At the PBEsol+D3(BJ) level, Cu2CdSnSe4 (copper cadmium tin selenide) [No. 82] (cell parameters taken from Cu2ZnSnSe4) shows a calculated band gap Eg of 0.0 eV. Experimentally, unstrained Cu2CdSnSe4 (tetragonal, I-42m) has a band gap of 0.89 eV.

At the SCAN level, AgAlAu [No. 38] (remark: doubtful: it includes the strain energy of another functional's geometry) shows an energy relative to the ordered Fmm2 structure of 11.25 meV/atom.

At the r2SCAN level, MoSe8Ti4 [No. 12] (remark: doubtful: it includes the strain energy of another functional's geometry) shows an E_form of -1.2 eV/atom.

At the PET-OMat-S (machine-learned potential) level, Nb4Co3Ni3Al2 [Pm] shows an E_form of -0.3 eV/atom.

At the PBEsol level, Al5AsN3P [No. 160] (cell parameters taken from Ga5N3PAs) shows a calculated band gap Eg of 0.0 eV.

At the r²SCAN+rVV10 level, MnO8Pt3 [No. 166] shows a highest spin moment of any atom of 2.986 μB and an optical transition energy (median) of 4.829 eV.

According to MACE-MPA-0 (machine-learned potential), Mg7S2Te5 [R3m] (remark: without LO-TO splitting) has a maximum zone-center phonon frequency (no LO-TO splitting) of 356 cm-1.

At the PET-OMat-S (machine-learned potential) level, CMoSi2TiY2 [No. 8] shows a polycrystalline shear modulus in the Voigt-Reuss-Hill approximation of 61.96 GPa, a Young's modulus (Voigt–Reuss–Hill average) of 158.8 GPa, a Poisson's ratio (Voigt–Reuss–Hill average) of 0.281, a speed of sound (longitudinal, polycrystalline) of 6.268 km s⁻¹, a polycrystalline transverse sound velocity of 3.457 km s⁻¹ and a θD from elastic constants of 439.0 K.